First-principles data

SnTlF3 (Pc, no. 7) by r²SCAN+rVV10 → bulk modulus B_0 22 GPa
Rb3B2Cl9 (P-1, no. 2) by r²SCAN+rVV10 → crystal density 2.50 g/cc, E_compound − E_competing phases 108 meV atom⁻¹, cohesive energy E_c 3.53 eV/atom
cesium strontium iodide (CsSrI3) (Cmcm, no. 63) by r2SCAN → volume per atom 49 Å3/atom
FePb3As8O24 (P2/m, no. 10) by r²SCAN+U+rVV10 → volume per atom 12 Å3/atom
V7As (Im-3m) by PBEsol → crystal density 6.96 g/cc, Fermi-level density of states 0.85 per eV per atom
Mn3Ni2F10 (C2/m, no. 12), transition: Curie by r²SCAN+U fit to orders, Monte Carlo → Curie temperature from energy mapping 80 K
rhombohedral cesium germanium bromide (R3m, no. 160) by r²SCAN+rVV10 → volume per atom 35 Å3/atom
PtYAs (F-43m, no. 216) by r2SCAN → net magnetic moment μ 0.0 μ_B/atom